Simulation summary

- rhombohedral LaAlO3 in R-3c, Mg on Al's site next to N on O's site, charge +4, C1 symmetry, atom: the defect's N, with 2 O and 2 La as neighbours: r²SCAN on-site force constant (stiffest axis, with all other atoms held) 44.2 eV/Å², on-site force constant (middle axis, with all other atoms held) 39.6 eV/Å², on-site force constant (softest axis, with all other atoms held) 15.3 eV/Å²
- wurtzite AlN in P63mc, Sc on Al's site next to interstitial N, charge +2, C1 but nearly Cs symmetry, atom: the defect's N, with 1 N, 1 Al and 1 Sc as neighbours: r²SCAN on-site force constant (stiffest axis, with all other atoms held) 92.1 eV/Å², on-site force constant (middle axis, with all other atoms held) 7.87 eV/Å², on-site force constant (softest axis, with all other atoms held) 2.68 eV/Å²
- Ge-I, substitutional magnesium impurity (Mg_Ge), at the measured lattice, charge -2, Td symmetry, atom: the defect's Mg, with 4 Ge as neighbours: r²SCAN (remark: the cell may be too small) on-site force constant (stiffest axis, with all other atoms held) 9.15 eV/Å², on-site force constant (middle axis, with all other atoms held) 9.12 eV/Å², on-site force constant (softest axis, with all other atoms held) 9.08 eV/Å²
- HfZrO4 in Pc, N on O's site next to Sc on Hf's site, polar orthorhombic phase, Hf and Zr in alternate (001) planes, charge +2, at a 3-fold site of O, C1 symmetry, atom: the defect's N, with 2 O, 1 Sc and 1 Hf as neighbours: r²SCAN on-site force constant (stiffest axis, with all other atoms held) 32.1 eV/Å², on-site force constant (middle axis, with all other atoms held) 16.3 eV/Å², on-site force constant (softest axis, with all other atoms held) 15.0 eV/Å²
- diamond cubic Si in Fd-3m, tellurium–sulfur defect pair (Te_Si–S_Si), charge +1, nearly C3v symmetry, atom: the defect's S, with 3 Si as neighbours: r²SCAN (remark: a nearby empty level may soften the modes too much) on-site force constant (stiffest axis, with all other atoms held) 10.1 eV/Å², on-site force constant (middle axis, with all other atoms held) 7.71 eV/Å², on-site force constant (softest axis, with all other atoms held) 3.55 eV/Å²
- baddeleyite (ZrO₂), carbon–carbon defect pair (C_O–C_O), charge +1, at a 3-fold site of O, C1 symmetry, atom: one of the defect's two C, with 1 C and 3 Zr as neighbours: r²SCAN on-site force constant (stiffest axis, with all other atoms held) 61.8 eV/Å², on-site force constant (middle axis, with all other atoms held) 12.6 eV/Å², on-site force constant (softest axis, with all other atoms held) 6.17 eV/Å²
- Si₂N₂O in Cmc2₁, oxygen–boron defect pair (O_N–B_Si), charge 0, C1 symmetry, atom: the defect's O, with 2 Si as neighbours: r²SCAN on-site force constant (stiffest axis, with all other atoms held) 45.6 eV/Å², on-site force constant (middle axis, with all other atoms held) 17.7 eV/Å², on-site force constant (softest axis, with all other atoms held) 6.89 eV/Å²
- 4H-SiC, fluorine–magnesium defect pair (Fᵢ–Mg_Si), 4H polytype, charge 0, Cs symmetry, atom: the defect's Mg, with 1 F, 4 C and 3 Si as neighbours: r²SCAN on-site force constant (stiffest axis, with all other atoms held) 23.8 eV/Å², on-site force constant (middle axis, with all other atoms held) 19.3 eV/Å², on-site force constant (softest axis, with all other atoms held) 11.1 eV/Å²
- C-type Y₂O₃, oxygen–silicon defect pair (Oᵢ–Si_Y), charge +1, C1 symmetry, atom: the defect's O, with 1 O, 1 Si and 2 Y as neighbours: r²SCAN on-site force constant (stiffest axis, with all other atoms held) 31.8 eV/Å², on-site force constant (middle axis, with all other atoms held) 12.5 eV/Å², on-site force constant (softest axis, with all other atoms held) 4.00 eV/Å²
- HfO2 in Pca21, Si on Hf's site, charge 0, C1 symmetry, atom: the defect's Si, with 6 O as neighbours: r²SCAN on-site force constant (stiffest axis, with all other atoms held) 24.1 eV/Å², on-site force constant (middle axis, with all other atoms held) 20.2 eV/Å², on-site force constant (softest axis, with all other atoms held) 16.3 eV/Å²
- cubic GaP, oxygen–oxygen defect pair (O_P–O_P), charge +2, C2v symmetry, atom: the other of the defect's two O, with 3 Ga as neighbours: r²SCAN on-site force constant (stiffest axis, with all other atoms held) 10.3 eV/Å², on-site force constant (middle axis, with all other atoms held) 9.13 eV/Å², on-site force constant (softest axis, with all other atoms held) 4.29 eV/Å²
- α-GaN, beryllium incorporated on the gallium sublattice (Be_Ga), charge -1, C3v symmetry, atom: the defect's Be, with 4 N as neighbours: r²SCAN on-site force constant (stiffest axis, with all other atoms held) 9.74 eV/Å², on-site force constant (middle axis, with all other atoms held) 9.59 eV/Å², on-site force constant (softest axis, with all other atoms held) 9.36 eV/Å²
- A-La₂O₃, vacancy–aluminum defect pair (Vac_O–Al_La), charge +2, at a 6-fold site of O, 4-fold site of O and a 4-fold site of O, C1 symmetry, atom: the defect's Al, with 4 O as neighbours: r²SCAN on-site force constant (stiffest axis, with all other atoms held) 24.9 eV/Å², on-site force constant (middle axis, with all other atoms held) 22.6 eV/Å², on-site force constant (softest axis, with all other atoms held) 19.5 eV/Å²
- beta-Ga2O3 in C2/m, Al on Ga's site next to Be on Ga's site, charge 0, at a 6-fold site of Ga and a 4-fold site of Ga, C1 symmetry, atom: the defect's Al, with 6 O as neighbours: r²SCAN on-site force constant (stiffest axis, with all other atoms held) 18.7 eV/Å², on-site force constant (middle axis, with all other atoms held) 18.5 eV/Å², on-site force constant (softest axis, with all other atoms held) 14.1 eV/Å²
- bixbyite In₂O₃, sulfur incorporated on the oxygen sublattice (S_O), charge 0, C1 symmetry, atom: the defect's S, with 4 In and 2 O as neighbours: r²SCAN on-site force constant (stiffest axis, with all other atoms held) 23.7 eV/Å², on-site force constant (middle axis, with all other atoms held) 11.3 eV/Å², on-site force constant (softest axis, with all other atoms held) 9.33 eV/Å²
- molybdenite (MoS₂) in P6₃/mmc, selenium–carbon defect pair (Se_S–C_S), 2H polytype, at the measured lattice, charge 0, C3v symmetry, atom: the defect's C, with 3 Mo as neighbours: r²SCAN on-site force constant (stiffest axis, with all other atoms held) 16.5 eV/Å², on-site force constant (middle axis, with all other atoms held) 16.1 eV/Å², on-site force constant (softest axis, with all other atoms held) 13.5 eV/Å²
- CuAu-I ordered InGaAs₂ in P-4m2, hydrogen–silicon defect pair (Hᵢ–Si_In), In and Ga in alternate (001) planes (the real alloy is mostly random), charge 0, Cs symmetry, atom: the defect's Si, with 1 H and 4 As as neighbours: r²SCAN on-site force constant (stiffest axis, with all other atoms held) 14.1 eV/Å², on-site force constant (middle axis, with all other atoms held) 13.1 eV/Å², on-site force constant (softest axis, with all other atoms held) 12.6 eV/Å²